rev-vdW-DF2 gives the reaction Ru(C2H5)Cp(CO)2* → Ru(C2H5)Cp(CO)* + CO* on Ru(0001) precovered with 7.5 NH per nm² (1.59 nm² cell) (remark: the layer has a lower arrangement that the search missed) a length of the breaking Ru-C bond in the transition state of 2.48 angstrom, a transition-state imaginary-mode wavenumber with immobile slab atoms, sign dropped of 99 cm-1, a Bader charge on the adsorbate in the transition state (net) of -1.09 e and a ZPVE correction to the forward barrier height of -0.05 eV.